DFT results

[GGA-PBEsol] Mo2N (#141), silicon atoms randomly occupying molybdenum lattice sites, defect-to-lattice-site ratio 3.1:100, corresponding to 5% of the molybdenum positions (remark: the perfect host distorts too; even the perfect host changes shape in PBEsol, so it may not keep this structure): minimum interatomic distance r_min for Si-Si pairs = 2.69 Å, d_min(Si–N) = 1.77 Å, d_min(Si–Mo) = 2.46 Å, minimum interatomic distance r_min for N-N pairs = 2.51 Å, d_min(N–Mo) = 2.03 Å, minimum interatomic distance r_min for Mo-Mo pairs = 2.60 Å